Calculated properties

ordered Mg0.4Hg0.2Zn0.4Te [R3m], R3m-ordered, unlike-pair fraction 12%
functional: vdW-DF-C09
remark: doubtful: it includes the strain energy of another functional's geometry
enthalpy of formation: -0.43 eV atom⁻¹

In4AlSb5 [R3m]
functional: PBEsol
enthalpy of formation: -0.07 eV atom⁻¹

Ta3Ti2C5 [I4/mmm]
functional: r2SCAN
enthalpy of formation: -0.89 eV atom⁻¹

ordered AlAs0.5Sb0.5 [Pmn21]
functional: LDA
enthalpy of formation: -0.33 eV atom⁻¹

TiNbO4 [Cmmm]
functional: PBE
enthalpy of formation: -2.81 eV atom⁻¹

Mo2Cr3Ge3C [P63/mcm]
functional: PBE
enthalpy of formation: 0.04 eV atom⁻¹

ordered ZnS0.5Se0.5 [Cm]
functional: PBEsol
enthalpy of formation: -0.73 eV atom⁻¹

NbMo [Pm-3m]
functional: MACE-MPA-0 (machine-learned potential)
enthalpy of formation: -0.12 eV atom⁻¹

ScPb3B3 [R3m]
functional: PET-OMat-S (machine-learned potential)
enthalpy of formation: 0.61 eV atom⁻¹

ZrNb2 [Fmmm]
functional: PET-OMAD-S (machine-learned potential)
enthalpy of formation: 0.06 eV atom⁻¹

Ge4SSe3 [Pm]
functional: PBE
remark: doubtful: it includes the strain energy of another functional's geometry
enthalpy of formation: -0.24 eV atom⁻¹

AlB7N8 [Imm2]
functional: MACE-MPA-0 (machine-learned potential)
remark: doubtful: it includes the strain energy of another functional's geometry
enthalpy of formation: -1.06 eV atom⁻¹